First-principles data

InGaZnO<sub>4</sub> (amorphous), reaction Zn-O + H2 → Zn-H + H-O of one molecule with one Zn-O bond, at one 1.99 Å bond picked for a low product, with the attacked Zn bonded to 4 O, and the leaving O to 1 Ga, 1 Zn and 1 In at angles of 100° and 116° to the bond, in the product; r2SCAN+rVV10 (remark: a learned potential made the glass; other bonds change too; reducing the cations instead may be far more favourable); partial charge of the attacked zinc from Bader analysis 1.20 e; Bader charge on the leaving O atom -1.27 e; partial charge (Bader) on the attacking H of the molecule -0.43 e; atoms-in-molecules (AIM) net charge of the transferred hydrogen 0.58 e